Computed values

r2SCAN run on GdY2Mg3ZnTl2 (Amm2) finished: nearest-neighbour bond length d(Mg–Zn) = 2.87 Å, nearest-neighbour bond length d(Mg–Tl) = 2.93 Å, nearest-neighbour bond length d(Y–Zn) = 3.10 Å, nearest-neighbour bond length d(Gd–Zn) = 3.11 Å
r²SCAN+rVV10 shifted to the HSE06 gap run on PaTl4S4 (No. 12) finished: principal refractive index at 589 nm (8° from b) = 2.73, n(589 nm) at 48° from c = 2.79, 589 nm refractive index along an indicatrix axis inclined at 18° to a = 2.84
r2SCAN run on cubic Sn2K2O3 finished: splitting of the top two valence bands = 2.07 eV
r²SCAN+U run on MoEuF6 (No. 148) finished: volume magnetization μ_0M = 0.77 T, spin polarization at the Fermi level = 100 %
r2SCAN run on Ta3C2 (No. 164) finished: optical absorption per unit volume of a small spherical particle in water between 400 and 700 nm = 13 μm²/μm³, optical absorption per unit volume of a small spherical particle in water between 700 and 1350 nm = 4.6 μm²/μm³
r2SCAN run on InPt4Rh (No. 12) finished: computed energy gap = 0.0 eV
r²SCAN+U run on Na5LiNi2C2O14P2 (No. 6) finished: per-atom electron population of the occupied O(2p) states = 5.0, occupied O 2p band center relative to the valence band maximum = -3.06 eV
r2SCAN run on AuSbAs2 (No. 160) finished: per-atom electron population of the occupied Au(5d) states = 9.5, gold 5d band centre (filled states only, Fermi level at zero) = -4.96 eV, per-atom electron population of the occupied Sb(5s) states = 1.8, antimony 5s band centre (filled states only, Fermi level at zero) = -9.27 eV, per-atom electron population of the occupied Sb(5p) states = 3.2, antimony 5p band centre (filled states only, Fermi level at zero) = -3.62 eV
r²SCAN+rVV10 run on Tb4Sb3 (No. 220) finished: optical absorption per unit volume of a small spherical particle in water between 400 and 700 nm = 15 μm²/μm³, optical absorption per unit volume of a small spherical particle in water between 700 and 1350 nm = 9.1 μm²/μm³
r²SCAN+rVV10 run on Rb4Ce3ScSe8 (R-3m) finished: average partial charge on rubidium by Bader partitioning = 0.79 e, average partial charge on cerium by Bader partitioning = 1.81 e, average partial charge on scandium by Bader partitioning = 1.85 e, average partial charge on selenium by Bader partitioning = -1.30 e
r2SCAN run on GaFeTa (No. 74) finished: d ln M/d ln V = 1.29, inverse volume compressibility = 188 GPa
HSE06 run on Cs3HSe (No. 59) finished: computed E_g (direct) = 3.40 eV, computed E_gap with SO coupling = 3.33 eV